r2SCAN molecular dynamics predicts that the recoil ejection of SiF3 from the surface of (100) silicon substrate, originally bare with buckled dimers in a p(2×2) pattern, that has taken up 13.5 × 10¹⁴ F atoms cm⁻² (SiF3 group with 1 Si–Si back-bond and its Si at 1.24 Å below the outermost atom, launched as a whole with 4.865 eV along the outward normal, 1.18 nm² surface cell, T = 0 K, single trajectory) has a net spin moment inside the atomic spheres of the SiF3 at 16.03 fs of 0.00 μ_B, a net spin moment inside the atomic spheres of the SiF3 at 35.89 fs of 0.00 μ_B, a net spin moment inside the atomic spheres of the SiF3 at 55.22 fs of 0.00 μ_B, a net spin moment inside the atomic spheres of the SiF3 at 84.64 fs of 0.00 μ_B, a net spin moment inside the atomic spheres of the SiF3 at 130.41 fs of 0.39 μ_B and a net spin moment inside the atomic spheres of the SiF3 at 195.79 fs of 0.47 μ_B.